First-principles data

Crystal; Space group; Functional; Formation energy per atom [eV atom⁻¹]
orthorhombic Ba₂GaPSe₂; Pnma; DFT-r2SCAN; -1.60
GaAlF6; R32; DFT-r2SCAN; -3.38
cubic ScHf₃N₄; Pm-3m; DFT-r2SCAN; -2.01
MgTi3N4; I4/mmm; DFT-r2SCAN; -1.77
tetragonal CaLa₂Ta₂N₆; I4/mmm; DFT-r2SCAN; -1.54
RhBO3; P6322; DFT-r2SCAN; -1.67
orthorhombic nitryl fluoride (NO₂F); Fmm2; r²SCAN+rVV10; -0.53
orthorhombic NiPt₃O₆; Pbam; r²SCAN+U; -0.83